First-principles data

RPBE//rev-vdW-DF2 gives the reaction Ru(dmbd)(CO)3* → Ru(CO)3* + dmbd* on Ru(0001) precovered with 7.5 H per nm² (1.59 nm² cell, dmbd: 2,3-dimethylbutadiene) (remark: the clean surface's value is doubtful; DFT didn't follow the whole path) a TS energy shift, covered minus clean surface, gas-referenced of 0.52 eV.
optB88-vdW//rev-vdW-DF2 predicts that the elementary step N₂H₄* → 2 NH₂* over Rh(111) in the presence of 1.9 coadsorbed acac ligands per nm² (1.57 nm² cell, acac: acetylacetonate) (remark: the same calculation in rev-vdW-DF2 missed its lab check on clean surfaces' barriers; the clean surface's cell may differ in width) has a TS energy shift, covered minus clean surface, gas-referenced of -0.18 eV.
RPBE//rev-vdW-DF2 predicts that the reaction HCl* → Cl* + H* on Ir(111) precovered with 5.8 CO per nm² (1.03 nm² cell) (remark: it binds differently on the clean surface) has a TS energy shift, covered minus clean surface, gas-referenced of 0.17 eV.
optB88-vdW//rev-vdW-DF2 predicts that the reaction MoO2(acac)2* → MoO2(CH3C(O)CC(CH3)O)(acac)* + H* on Mo(110) precovered with 11.4 Si per nm² (1.75 nm² cell, acac: acetylacetonate) (remark: the same calculation in rev-vdW-DF2 missed its lab check on clean surfaces' barriers; the barrier may be too high, as the path starts above the reactants' lowest state; it binds differently on the clean surface) has a TS energy shift, covered minus clean surface, gas-referenced of 3.84 eV.